Computed values

We ran PBEsol on HfTi2Nb3C6 [C2/m] and found that its energy of formation is -0.81 eV/atom.
When NbPSe [Immm] is calculated with PET-OMat-S (machine-learned potential), the energy of formation is -0.73 eV/atom.
When α-quartz GeO2 [P3221] is calculated with PBE+D3 (remark: doubtful: it includes the strain energy of another functional's geometry), the energy of formation is -1.61 eV/atom. As measured, GeO2 (P3221) has a formation enthalpy of -551 kJ/mol (hexagonal, 298 K).
When BN [Fmm2] is calculated with LDA (remark: doubtful: it includes the strain energy of another functional's geometry), the energy of formation is -1.50 eV/atom. In the lab, BN (phase not stated) shows a formation enthalpy of -254.1 kJ/mol, or -1.317 eV/atom (298 K).
We ran PET-OMat-S (machine-learned potential) on Ti2Ni2GeSi [P21/m] and found that its energy of formation is -0.74 eV/atom.
When HfGeSi4N8 [Pm] is calculated with r2SCAN+D3(BJ)-ATM (remark: doubtful: it includes the strain energy of another functional's geometry), the energy of formation is -1.09 eV/atom.
When HfSnS4 [Imma] is calculated with PBE, the energy of formation is -0.91 eV/atom.
When In2GaAl2Sb5 [Cm] is calculated with PBEsol, the energy of formation is -0.09 eV/atom.
When MgCd3S2Se2 [Cm] is calculated with PBEsol, the energy of formation is -0.77 eV/atom.
When a sheet of In3GaSe3S [Pm] (layer count 1) is calculated with r2SCAN+rVV10, the energy of formation is -0.62 eV/atom.
When Nb4Co4Sn3Pb [P-43m] is calculated with rSCAN (remark: doubtful: it includes the strain energy of another functional's geometry), the energy of formation is -0.24 eV/atom.
We ran PET-OMat-S (machine-learned potential) on Al4P3As [Pm] and found that its energy of formation is -0.58 eV/atom.
We ran PBE on BaCaAl8 [Cmmm] and found that its energy of formation is -0.21 eV/atom.
When Sc5AlN6 [C2/m] is calculated with PET-MAD-S 1.6 (machine-learned potential), the energy of formation is -2.05 eV/atom.
When Co3NiH4 [Pm-3m] is calculated with PBEsol, the energy of formation is -0.05 eV/atom.
When YSc2In2N5 [Imm2] is calculated with LDA (remark: doubtful: it includes the strain energy of another functional's geometry), the energy of formation is -1.30 eV/atom.
We ran PBEsol on CsMgCl3 [P63/mmc] and found that its energy of formation is -2.05 eV/atom.
We ran PET-OMat-S (machine-learned potential) on Ta2CSe [Imm2] and found that its energy of formation is -0.31 eV/atom.
When MgMoO4 [Cmcm] is calculated with r2SCAN (remark: doubtful: it includes the strain energy of another functional's geometry), the energy of formation is -2.54 eV/atom. When MgMoO4 (monoclinic, C2/m) is measured, the formation enthalpy is -1400.4 kJ/mol (298 K).
When HfZrTiGeO8 [I-4] is calculated with r2SCAN (remark: doubtful: it includes the strain energy of another functional's geometry), the energy of formation is -3.22 eV/atom.
We ran rev-vdW-DF2 on Hf2ZrTiCl16 [P1] and found that its energy of formation is -1.99 eV/atom.
We ran MACE-MPA-0 (machine-learned potential) on In3GaO6 [R3] and found that its energy of formation is -1.77 eV/atom.
We ran MACE-MPA-0+D3(BJ) (machine-learned potential) on Zn4Sn4SbP7 [P1] and found that its energy of formation is -0.13 eV/atom.
We ran LDA on InGa2Al2As5 [R3m] and found that its energy of formation is -0.34 eV/atom.
We ran PBE on a sheet of AgInI4 [P2/m] (layer count 1) (remark: doubtful: it includes the strain energy of another functional's geometry) and found that its energy of formation is -0.53 eV/atom.
When NbW3S4Te4 [Pm] is calculated with optB88-vdW, the energy of formation is -0.56 eV/atom.
When L12 MnNi3 is calculated with MACE-MPA-0 (machine-learned potential), the energy of formation is -0.13 eV/atom.
When NiAuCu2In2 [P3m1] is calculated with MACE-MPA-0 (machine-learned potential), the energy of formation is -0.04 eV/atom.
When Ba3CdGe4Si [Cm] is calculated with PBEsol, the energy of formation is -0.45 eV/atom.
We ran PET-OMAD-S (machine-learned potential) on In2AlP3 [Imm2] and found that its energy of formation is -0.32 eV/atom.
When LaGe2TaO8 [I-4m2] is calculated with PBEsol, the energy of formation is -2.34 eV/atom.
When hexagonal Laves phase CaMg2 is calculated with PET-MAD-S 1.6 (machine-learned potential), the energy of formation is -0.14 eV/atom. Measurements on it find a formation enthalpy of -0.139 eV/atom (Laves phase, 298 K, Sn solution calorimetry).